DFT results

PBEsol ΔSCF on r²SCAN+rVV10 geometries run on surface-hydroxylated m-HfO2(-111) (2.3 OH_t and 2.3 OH_br per nm²), surface Hf atom (bonded to 6 O; 1.9 Å below the surface's top heavy atom; one of 6 alike) (remark: its lab check passed, but had no case like this; less sure for a transition metal in a compound) finished: Hf 4f7/2 binding energy shift relative to the substrate peak = 0.20 eV
HSE06 ΔSCF on r²SCAN+rVV10 geometries run on α-cristobalite SiO2(101) slab with single (Q3) silanols at a coverage of 4.9 nm⁻², Hf atom (in Cl2H3HfN2; bonded to 2 N and 2 Cl, and to 2 O of the surface) of the adsorbed product of the step O-HfCl3* + N2H4 → O-HfCl2(NHNH2)* + HCl (earlier: HfCl4 binds at O-H and loses Cl as HCl), adsorbate coverage of 0.61 per nm² (remark: not checked against measurements; the product may have lower forms; less sure for a transition metal in a compound) finished: Hf 4f7/2 binding energy shift relative to Hf bonded to 4 Cl in gas-phase HfCl4 = -1.63 eV
HSE06 ΔSCF on r²SCAN+rVV10 geometries run on hydroxyl-covered (0001) face of alpha-Al2O3 bearing 15.3 bridged OH groups per square nanometre, Hf atom (in C12H27HfO3; bonded to 3 O, and to 3 O of the surface) of the adsorbed product of the step O-H* + Hf(OtBu)4 → O-Hf(OtBu)3* + tBuOH, adsorbate coverage of 0.73 per nm² (remark: not checked against measurements; the product may have lower forms; less sure for a transition metal in a compound) finished: core-level Hf 4f7/2 binding-energy shift (relative to Hf bonded to 4 O in gaseous Hf(OtBu)4) = -1.17 eV